sapphire (aluminium oxide), iron atom occupying an aluminum lattice site (Fe_Al), defect charge +1, spin moment 2 μ_B, concentration 1·10²⁰ cm⁻³, RTA solution at T = 300 K, neglecting scattering by free electrons and holes
functional: HSE06 (partly with r2SCAN force constants) + T-matrix and Boltzmann transport
remark: the same calculation in r2SCAN missed its lab check on dopants that give free carriers; the defect's scattering is probably a little low; leaves out scattering by the defect's spin or reorientation; the change in the bonds probably reaches beyond the atoms calculated
vibrational frequency below which modes carry 50% of the phonon heat flux: 4.5 THz
mean free path below which phonons carry 50% of the heat: 53 nm

zinc-blende GeSi (F-43m), Co on Si's site, ordered model, neutral, 1 unpaired electron, 1e20 defects/cm³, 300 K, relaxation-time approximation
functional: HSE06 (partly with r2SCAN force constants) + T-matrix and Boltzmann transport
remark: the same calculation in r2SCAN missed its lab check; leaves out scattering by the defect's spin or reorientation; rough, as its electronic state depends on the k-points; the real, disordered material conducts heat much less well
vibrational frequency below which modes carry 50% of the phonon heat flux: 1.5 THz
mean free path below which phonons carry 50% of the heat: 150 nm

cassiterite (stannic oxide), iron atom occupying a tin lattice site (Fe_Sn), defect charge -1, spin moment 5 μ_B, concentration 1·10²⁰ cm⁻³, RTA solution at T = 300 K, neglecting scattering by free electrons and holes
functional: r2SCAN + T-matrix and Boltzmann transport
remark: this method missed its lab check on dopants that give free carriers; the defect's scattering is probably a little low; leaves out scattering by the defect's spin or reorientation
vibrational frequency below which modes carry 50% of the phonon heat flux: 2.9 THz
mean free path below which phonons carry 50% of the heat: 77 nm

m-hafnium dioxide, nitrogen atom occupying an oxygen lattice site (N_O), threefold O site, charge +4, 1 unpaired electron, N relaxed off the site, like an interstitial beside a vacancy, no free-carrier scattering, 1e20 defects/cm³, 300 K, relaxation-time approximation
functional: PBEsol (partly with r2SCAN force constants) + T-matrix and Boltzmann transport
remark: the same calculation in r2SCAN missed its lab check on dopants that give free carriers; the defect's scattering is probably a little low; leaves out scattering by the defect's spin or reorientation; the host's anharmonic force constants fit less well than usual
vibrational frequency below which modes carry 50% of the phonon heat flux: 2.0 THz
mean free path below which phonons carry 50% of the heat: 37 nm